Calculated properties

zircon-type ScPO4 (I41/amd), C on O's site
functional: DD-RSH-CAM
remark: further charges may be stable
transition level ε(0/-) measured from the VBM: 5.08 eV
transition level ε(0/-) measured down from the CBM: 3.79 eV
transition level ε(-/2-) measured from the VBM: 6.22 eV
transition level ε(-/2-) measured down from the CBM: 2.66 eV

clinopyroxene zinc metasilicate (C2/c), zinc-site lithium (Li_Zn), site 4e at 0 0.77 0.25
functional: r2SCAN with HSE06 band edges
remark: further charges may be stable
transition level ε(0/-) measured from the VBM: 1.55 eV
transition level ε(0/-) measured down from the CBM: 4.00 eV

monoclinic hafnium oxide (P2_1/c), complex of hafnium-site tungsten and hafnium-site zirconium (W_Hf–Zr_Hf)
functional: PBE0
remark: some electrons of W_Hf–Zr_Hf(-3) may be the host's own
transition level ε(-/3-) measured from the VBM: 5.70 eV

Ba4La3F17 (P1), fluorine-site oxygen (O_F), site 1a at 0.06 0.29 0.96
functional: HSE06
transition level ε(+/0) measured from the VBM: 1.71 eV
transition level ε(+/0) measured down from the CBM: 6.56 eV
transition level ε(0/-) measured from the VBM: 3.14 eV
transition level ε(0/-) measured down from the CBM: 5.14 eV

IGZO (P2/m), complex of gallium on the zinc site and hydrogen in an interstitial position (Ga_Zn–H_i), an ordered alloy
functional: PBE0
remark: at or just beyond a band edge in HSE06
transition level ε(2+/0) measured from the VBM: 3.54 eV
transition level ε(2+/0) measured down from the CBM: 0.14 eV

ordered Cd0.5Zn0.5Se (I-42d), selenium-site fluorine (F_Se)
functional: HSE06
remark: further charges may be stable
transition level ε(+/-) measured from the VBM: 1.78 eV
transition level ε(+/-) measured down from the CBM: 0.12 eV

alpha-aluminum fluoride, aluminum-site cobalt (Co_Al)
functional: DD-RSH-CAM
transition level ε(0/-) measured from the VBM: 8.17 eV
transition level ε(0/-) measured down from the CBM: 7.31 eV

monoclinic zirconia (P2_1/c), complex of zirconium-site lanthanum and zirconium-site magnesium (La_Zr–Mg_Zr)
functional: HSE06
remark: the host may rearrange around La_Zr–Mg_Zr(+1); a lower state of La_Zr–Mg_Zr(+1) may be missing; the host may rearrange around La_Zr–Mg_Zr(0)
transition level ε(+/0) measured from the VBM: 0.69 eV
transition level ε(+/0) measured down from the CBM: 4.52 eV

w-aluminum nitride, complex of aluminum-site yttrium and aluminum-site yttrium (Y_Al–Y_Al)
functional: PBE0
transition level ε(+/0) measured from the VBM: 0.55 eV
transition level ε(0/-) measured from the VBM: 5.85 eV

tetragonal strontium magnesium molybdate, missing molybdenum atom (v_Mo)
functional: r2SCAN with HSE06 band edges
remark: further charges may be stable
transition level ε(4+/3+) measured from the VBM: 0.45 eV
transition level ε(4+/3+) measured down from the CBM: 3.09 eV
transition level ε(3+/2+) measured from the VBM: 1.35 eV
transition level ε(3+/2+) measured down from the CBM: 2.19 eV
transition level ε(2+/2-) measured from the VBM: 2.00 eV
transition level ε(2+/2-) measured down from the CBM: 1.54 eV

YAlO3 (Pnma), Al on Y's site
functional: r2SCAN with HSE06 band edges
transition level ε(+/0) measured from the VBM: 1.18 eV
transition level ε(+/0) measured down from the CBM: 6.18 eV
transition level ε(0/-) measured from the VBM: 6.16 eV
transition level ε(0/-) measured down from the CBM: 1.20 eV
transition level ε(-/2-) measured from the VBM: 6.30 eV
transition level ε(-/2-) measured down from the CBM: 1.06 eV

BiMgVO5 (P2_1/c), bismuth-site promethium (Pm_Bi)
functional: HSE06
remark: 4f levels left out
transition level ε(2+/0) measured from the VBM: 0.49 eV
transition level ε(2+/0) measured down from the CBM: 3.91 eV